Calculated properties

Calculations on two-step tungsten thermal ALD on a W(110) substrate with a WCl₆–AlH₃(N(CH₃)₃) pulse sequence (doses: 10 Pa for 2 s then 100 Pa for 10 s, with 5 s purges) with a mean-field microkinetic model on r2SCAN+rVV10//rev-vdW-DF2 (worse than guessing on published processes) (remark: this model missed its lab check; some by-products' volatility is assumed; saturation is unsure, as dense layers rebuild the surface; the cycles deposit an excess of the co-reactant's metal, off the film's composition, with solid C favoured; the co-reactant alone keeps depositing its own metal; the outcome rests on a by-product's vapour pressure, which is very unsure) yield a net number of W atoms deposited per unit area per cycle at 400 °C of 9.9 atoms/nm².